* Ga3AlP4 (P-43m), Au on Ga's site, an ordered alloy: r2SCAN with HSE06 band edges zero-phonon line for hole capture in charge state -2 1.27 eV, relaxation energy E_rel (hole capture, initial charge -2) 0.17 eV, mean phonon energy E_ph for capture of a hole by the -2 charge state 29 meV, lower bound on the electron–phonon coupling strength (Huang–Rhys S) for hole capture at defect charge -2 5.9, classical barrier ΔE_b for non-radiative hole capture in the -2 charge state 1.75 eV, free-to-bound emission linewidth at room temperature (hole capture in charge state -2) 0.23 eV
* AlGa7As8 (F-43m), carbon incorporated on the aluminum sublattice (C_Al), alloy with an ordered atomic arrangement: DD-RSH-CAM (remark: this method missed its lab check on levels) zero-phonon line for hole capture in charge state 0 1.14 eV, relaxation energy E_rel (hole capture, initial charge 0) 0.12 eV, mean phonon energy E_ph for capture of a hole by the 0 charge state 29 meV, lower bound on the electron–phonon coupling strength (Huang–Rhys S) for hole capture at defect charge 0 4.2, classical barrier ΔE_b for non-radiative hole capture in the 0 charge state 2.18 eV, luminescence band maximum for radiative capture of a hole by the defect with charge 0 1.02 eV
* ZnSe, bismuth incorporated on the zinc sublattice (Bi_Zn): DD-RSH-CAM (remark: a lower state may be missing) zero-phonon line for hole capture in charge state 0 2.35 eV, relaxation energy E_rel (hole capture, initial charge 0) 0.54 eV, mean phonon energy E_ph for capture of a hole by the 0 charge state 16 meV, lower bound on the electron–phonon coupling strength (Huang–Rhys S) for hole capture at defect charge 0 33.9, classical barrier ΔE_b for non-radiative hole capture in the 0 charge state 1.51 eV, luminescence band maximum for radiative capture of a hole by the defect with charge 0 1.81 eV
* rhombohedral TiBaO3, rhodium incorporated on the titanium sublattice (Rh_Ti): DD-RSH-CAM (remark: a charge may not be stable) ZPL position for electron capture by a center of charge 0 3.41 eV, d_FC (electron capture, initial charge state 0) 1.08 eV, mean phonon energy E_ph for capture of an electron by the 0 charge state 74 meV, lower limit of the Huang-Rhys parameter for electron capture at q = 0 14.6, classical ΔE_b for nonradiative electron capture at charge 0 1.24 eV, luminescence band maximum for radiative capture of an electron by the defect with charge 0 2.32 eV
* Al4Sb3As (P-43m), interstitial Pd, an ordered alloy: DD-RSH-CAM (remark: a lower state may be missing; this method missed its lab check on levels) ZPL position for electron capture by a center of charge +1 1.28 eV
* GaAl3P4 (P-43m), Ag on Ga's site, an ordered alloy: DD-RSH-CAM ZPL position for electron capture by a center of charge -1 1.16 eV, d_FC (electron capture, initial charge state -1) 0.17 eV, mean phonon energy E_ph for capture of an electron by the -1 charge state 39 meV, lower limit of the Huang-Rhys parameter for electron capture at q = -1 4.3, classical ΔE_b for nonradiative electron capture at charge -1 1.46 eV, luminescence band maximum for radiative capture of an electron by the defect with charge -1 0.99 eV
* cubic Sc2O3 (Ia-3), rhodium incorporated on the scandium sublattice (Rh_Sc), substitutional site 8a, coordination number 6 with O ligands, mean bond length at the site 2.12 Å: r2SCAN with HSE06 band edges ZPL position for electron capture by a center of charge +1 3.89 eV, d_FC (electron capture, initial charge state +1) 0.74 eV, mean phonon energy E_ph for capture of an electron by the +1 charge state 75 meV, lower limit of the Huang-Rhys parameter for electron capture at q = +1 9.8, classical ΔE_b for nonradiative electron capture at charge +1 3.35 eV, full width at half maximum of the emission band at room temperature for electron capture at charge +1 0.59 eV
* rhombohedral LaAlO3 (R-3c), Pt on La's site: DD-RSH-CAM zero-phonon line for hole capture in charge state -1 3.21 eV, relaxation energy E_rel (hole capture, initial charge -1) 1.29 eV, mean phonon energy E_ph for capture of a hole by the -1 charge state 63 meV, lower bound on the electron–phonon coupling strength (Huang–Rhys S) for hole capture at defect charge -1 20.4, classical barrier ΔE_b for non-radiative hole capture in the -1 charge state 0.72 eV, luminescence band maximum for radiative capture of a hole by the defect with charge -1 1.92 eV